First-principles data

| Formula | Method | Remark | Thermochemical onset at 0 K [eV] |
|---|---|---|---|
| the gas-phase dissociative electron attachment e⁻ + GePhCl3 → GeCl3⁻ + Ph | B2GP-PLYP-D3(BJ)//ωB97X-D3(BJ) | not checked against measurements | 0.05 |